Calculated properties

MoO$_{2}$Br$_{2}$* dissociation into MoOBr$_{2}$* and O* on Si-terminated Mo$_{3}$Si(110) with 5.9 preadsorbed I atoms per nm², slab cell with a surface area of 1.35 nm²; rev-vdW-DF2 (remark: the layer rearranges into a higher form than its reference, and a lower one may exist); d$_{TS}$(Mo-O), breaking bond 2.60 Å; magnitude of the imaginary frequency at the transition state in the rigid-slab approximation 146 1/cm; Bader charge on the adsorbate in the transition state (net) -2.58 e; zero-point energy contribution to the forward activation barrier -0.02 eV
step NH$_{3}$* + Cl* → NH$_{2}$* + HCl* on NiAl(100) with Al termination; harmonic transition-state theory on rev-vdW-DF2 (remark: this method missed its lab check on barriers; a lower minimum lies just before the saddle; a reactant or product has no intact minimum); common logarithm of the rate constant of the forward reaction in s⁻¹ per site, at 200 °C and unit coverages -5.1; common logarithm of the rate constant of the forward reaction in s⁻¹ per site, at 300 °C and unit coverages -2.1; common logarithm of the rate constant of the forward reaction in s⁻¹ per site, at 400 °C and unit coverages 0.0
tetragonal O$_{3}$SrTi, Au-for-Ti substitution, spin state with total moment 1 μB for defect charge -2 and 0 μB for defect charge -3; DD-r²SCAN (remark: one charge is never the lowest (negative U); depends on the cell's size; may include a distortion of the host itself; such values missed their lab check); vertical optical ionization energy, electron to the conduction band, initial charge state -3 2.79 eV; vertical emission energy for radiative hole capture at charge state -3 0.96 eV
a shorted capacitor of tetragonal (P42/nmc) ZrO2 (100) between Ir(110) electrodes, 8 cation planes thick, clamped to the polar phase's lattice, pseudocubic indices, fourfold axis in the plane along the polar phase's long axis, fcc Ir strained to fit the film, abrupt single-domain model, at the wider of its two interfaces; r²SCAN+rVV10 (remark: not checked against measurements; the film reconstructed here); interfacial separation (outermost film cations to first electrode plane) 2.73 Å; rumpling of the electrode's first atomic plane 0.27 Å; areal charge density σ of the nearer electrode half from Bader analysis 0.07 e/nm²; average Bader charge per O atom in the film's outermost O layer -1.18 e; maximum height of the film's O atoms above its outermost cation plane 1.00 Å
C_i point defect near the interface of a-Al$_{2}$O$_{3}$ on a-InGaZn$_{4}$O$_{7}$, 2.0 Å into the amorphous Al2O3 from interface 2, bonded to 1 Al + 2 O at charge +2, bonded to 2 Al + 1 O at charge 0, Fermi level at the VBM of amorphous InGaZn4O7, against graphite; HSE (remark: one site in one model; not checked against measurements); formation energy, charge state 0 5.47 eV
free-standing (101) slab of tetragonal (P42/nmc) Hf$_{0.5}$Zr$_{0.5}$O$_{2}$ with 6 cation layers, indexed on a 3.6 × 3.6 × 5.2 Å cell, Hf and Zr in alternate planes, with 2 H2O taken up on each face, doped with 1 La for Hf and 1 interstitial H per 45 Å² cell, dopants in the outermost cation layer at the face with the higher vacuum level before doping; one-shot HSE06 on r²SCAN+rVV10 orbitals and geometries (remark: the same calculation in r2SCAN+rVV10 missed its lab check); dopant segregation energy (mid-film reference, negative when segregation is favored) -1.469 eV per La
normal Si-Si bond near the interface between SiO$_{2}$ and Si$_{0.75}$Ge$_{0.25}$(001) strained to the Si lattice constant, 1.5 Å into the Si0.75Ge0.25 from interface 1, total charge 0, reaction: Si-Si + H2 → Si-H + H-Si; r²SCAN+rVV10 (remark: one path at one site in one model; not checked against measurements); formation energy of the initial state from the neutral site and gas-phase H$_{2}$ 1.15 eV; transition-state energy relative to the isolated neutral site and gas-phase H$_{2}$ 2.19 eV; E$_{FS}$ − E(site⁰) − E(H$_{2}$, gas) 0.73 eV
amorphous Al$_{2}$O$_{3}$ on the (001) surface of bixbyite In$_{2}$O$_{3}$, O atom (bonded to 2 Al at 1.70 to 1.72 Å with an angle of 132°; 2.9 Å from the defect's centre; 4.7 Å into the amorphous Al2O3 from the interface) at an O vacancy (charge +2; 1.9 Å into the amorphous Al2O3 from the interface) in a stack; HSE (remark: one small model of the interface; includes a wider rearrangement of the stack); ground-state O partial charge from intrinsic atomic orbitals -0.95 e
bare InAs(110), reaction AlMe3 → AlMe2* + Me* (dissociative adsorption), 1.57 nm² cell; HSE06-D3(BJ)//r²SCAN+rVV10 (remark: r2SCAN+rVV10 missed its lab check on barriers); activation barrier relative to the adsorbed state 0.53 eV; apparent activation energy (TS relative to the separated reactants) -0.87 eV; barrier for the reverse reaction 0.41 eV
V_O with 2 added F near the a-SiO$_{2}$/a-InGaZnO$_{4}$ interface, d$_{int}$ = 1.3 Å (in a-InGaZnO$_{4}$, from interface #1); r²SCAN (remark: one site in one model; a lower structure may be missing; its depth differs with its charge; not checked against measurements); binding energy of 2 F atoms relative to separate interstitials 5.1 Å into amorphous InGaZnO$_{4}$ (positive if bound), Fermi level at the amorphous InGaZnO$_{4}$ valence-band edge 2.12 eV
interface-adjacent H interstitial in the Si$_{3}$N$_{4}$/GaN(1-100) heterostructure, 2.2 Å into the GaN from interface 2, bonded to 1 N at charge +1, bonded to 3 Ga at charge -1, Fermi level at the VBM of GaN, against H2 molecules; HISS (remark: one site in one model; its rebonding leaves an atom further out short of a bond; not checked against measurements); formation energy, charge state +1 -1.75 eV
bare Mo(110), C atom (in C8H20N2Si; bonded to H, N and C, and to 3 Mo of the surface) of reacted SiH2(NEt2)2 (split into C8H21N2Si (on Mo) and H (on Mo)), coverage 0.65 per nm²; r²SCAN on r²SCAN+rVV10 geometries (remark: other products may be lower); ground-state Bader charge of C -0.03 e; net Bader charge of the core-ionized carbon atom, core-hole charge included -0.80 e; increase in the adsorbate's Bader electron population with the core hole (an overestimate of the charge transfer) 0.73
amorphous Al2O3 on amorphous SiO2, added O atom (bonded to 2 Si at 1.66 to 1.98 Å and 1 Al at 1.91 Å; 0.4 Å into the amorphous SiO2 from the interface) at interstitial O (charge -2; 0.4 Å into the amorphous SiO2 from the interface) in a stack; HSE06 ΔSCF (remark: atoms' shifts narrowly missed their lab check; one small model of the interface; includes a wider rearrangement of the stack; atoms move off their sites; a lower structure may be missing; includes this model's interface dipole; not converged with the cell's size); core-level shift (CLS) of O 1s from its mean binding energy inside the pristine (defect-free) amorphous Al$_{2}$O$_{3}$ -0.86 eV
HfO$_{2}$(001) (monoclinic, aminated, 3.8 bridging NH$_{2}$ + 3.8 bridging OH per nm²), surface Hf atom (bonded to 6 O and N, and to F of the adsorbate; 1.6 Å below the adsorbate-free surface's top heavy atom) beside intact adsorbed MoF6, 0.95 nm⁻² coverage; PBEsol ΔSCF on r²SCAN+rVV10 geometries (remark: its lab check passed, but had no case like this; the surface is metastable, as it has a lower form; its calibration, in a metal, may not carry over; at best metastable, as a reacted form is lower; less sure for a transition metal in a compound); binding energy E$_{b}$ of the hafnium 4f7/2 level with respect to the vacuum level of the surface without adsorbates (calibrated to one measured line) 20.78 eV
a-GaZnO (Ga:Zn = 1:2), Zn atom (bonded to 4 O; 3.27 Å from the defect) at an O vacancy (charge +2; the missing O was bonded to 1 Ga and 2 Zn; nearest metals Zn at 2.1 Å, Zn at 2.1 Å, Ga at 2.5 Å, Zn at 2.9 Å and Zn at 3.3 Å); r²SCAN (remark: not checked against measurements; a learned potential made the glass; includes a lasting rearrangement of the glass; without the cell's charged background, about 0.2 eV higher per unit of positive charge; with the core hole its sign may differ); Zn 1s BE shift (initial state only) vs. mean Zn BE of the defect-free film -0.07 eV; initial-state ΔBE(Zn 1s) vs. the same atom without the defect -0.74 eV
InAlP2 (P-4m2) with Sn on 12.5% of the Al sites (1.4×10²¹ cm⁻³), ordered alloy, periodic array of neutral dopants, at the undoped r2SCAN lattice, no spin-orbit coupling; r²SCAN (remark: not checked against measurements; its carriers are neither clearly free nor bound); theoretical average energy of the spin-majority Sn s gap state, referenced to the valence-band maximum 1.84 eV; theoretical bottom of the majority-spin tin s level in the gap above the valence band edge 1.63 eV; theoretical top of the majority-spin Sn s level in the gap above the valence band edge 1.98 eV; occupation of the Sn s level in the gap, majority spin 92 %; Sn site projection of the spin-majority Sn s-derived gap state 29 %
B$_{2}$Hf (P6/mmm, #191), vacancy-assisted Bi migration, substituting for Hf, as a complex with a vacant Hf site; optB86b-vdW on r²SCAN geometries (remark: not checked against measurements; an upper bound; activation energies built on it missed their lab check); E$_{m}$ in the (001) plane 5.81 eV; E$_{m}$ (3D), upper bound 8.82 eV; highest transition-state energy among the impurity hops, referenced to the ground-state impurity–vacancy complex 1.26 eV
elementary step NH$_{3}$(ads) + F(ads) → NH$_{2}$(ads) + HF(ads) on η2-CuAl(001) (Al/Cu termination, axes b < c < a); rev-vdW-DF2; d$_{TS}$(N-H), breaking bond 1.97 Å; r(H···F) of the newly forming bond in the transition structure 0.97 Å; magnitude of the imaginary frequency at the transition state in the rigid-slab approximation 161 1/cm; Bader charge on the adsorbate in the transition state (net) -0.96 e; zero-point energy contribution to the forward activation barrier -0.09 eV
interstitial H at the interfaces of SiO$_{2}$ on both polar surfaces of Al$_{0.25}$Ga$_{0.75}$N, 3.4 Å into the Al0.25Ga0.75N from interface 1, the metal face, (0001), of Al0.25Ga0.75N against SiO2, bonded to 1 N at charge +1, bonded to 2 Al + 1 Ga at charge -1; HSE (remark: one site in one model; a metastable level; the H stays a proton, with its electrons on the stack's own atoms; its depth differs with its charge; this method missed its lab check; includes rebonding); ε$_{vert}$(-1→0) − E$_{VBM}$(Al$_{0.25}$Ga$_{0.75}$N) 0.78 eV; structural relaxation energy after vertical charging, q = -1 to q = 0 1.31 eV; ΔQ (0/-1) 9.3 amu^½ Å
a-InGaO (In:Ga = 1:1), O atom (bonded to 3 Ga at 1.86 to 1.97 Å), non-defective cell, melt-quench realization 6; LAK on r²SCAN geometries (remark: such values missed their lab check; a learned potential made the glass); C_Q(¹⁷O) 4.92 MHz
diamond cubic Si (Fd-3m, #227), pair made of Li at an interstitial site and a Zn substitutional, charge 0, spin 1/2, about C1 symmetry, nucleus: Si with 4 Si at 2.36 to 2.37 Å, 3.82 Å from the atom with the most spin; DD-PBE0 on HSE06 geometries (remark: probably depends on the cell's size; the isotropic part lacks core polarization); ²⁹Si isotropic hyperfine coupling constant -8.26 MHz; anisotropic ²⁹Si hyperfine constant b (A∥ = a + 2b) -4.27 MHz
β-Ga$_{2}$O$_{3}$ (C2/m, #12), pair made of a S-for-O substitution and a Li-for-Ga substitution, charge +1, spin 1/2, on the Ga site with 4 O at a mean 1.84 Å and the O site with 3 Ga at a mean 1.91 Å, about C1 symmetry, nucleus: Ga with 5 O at 1.93 to 2.07 Å and 1 S at 2.38 Å, 2.38 Å from the atom with the most spin; PBEsol on HSE06 geometries (remark: this charge is never the stable one); site spin magnetisation (Voronoi-cell integration) -0.001 electrons
clean Ti(0001), ordered monolayer of the amine C6H7N (R-NH2 → RNH2*, R = phenyl), grafting density 3.37 molecules/nm², 1 per simulation cell; rev-vdW-DF2 (remark: this kind of calculation missed its lab check; r2SCAN+rVV10's magnetism here may be an artefact; such tilts were far too large; a ring has leant over, and binds through its carbons; without spin, though the layer may be magnetic); θ$_{tilt}$ of the chains (vs surface normal) 92 °
the aqueous cleavage of the Al-O bond of Al(OH)2(H2O)-OAl(OH)2(H2O) (a cluster model of Al2O3) by HCl, 3 further explicit waters, etchant at 1 mol/L, its parts already together, a path on which the metal first binds the new group; PBE0-D3(BJ)/SMD//B3LYP-D4 (remark: this method missed its lab check; the vibrations don't confirm a saddle; includes the metal's uptake of water; the metal may hold too few waters; forms with a further bridge, which can be much lower, were left out); relative free energy of TS2 at 25 °C (Al-O cleavage, separated reactants taken as zero) 10.5 kJ mol⁻¹